{"compound": "Mg-doped tetragonal (P42/nmc) HfO2 with Mg on 3.12% of cation sites and compensating vacancies on 1.56% of O sites", "system": "in-plane lattice fixed to the polar phase's (001) plane at -3% biaxial strain, most stable orientation of this phase, one Hf31MgO63 special quasirandom structure", "method": "r²SCAN+rVV10", "remark": "not checked against measurements; the tetragonal cell is distorted, and is tetragonal only on average", "tr(ε_∞)/3": 4.68}
{"compound": "diamond cubic silicon", "system": "interstitial vanadium", "method": "DD-RSH-CAM", "nearest-neighbour V–Si distance, charge state +2 [Å]": 2.48, "nearest-neighbour V–Si distance, charge state +1 [Å]": 2.47}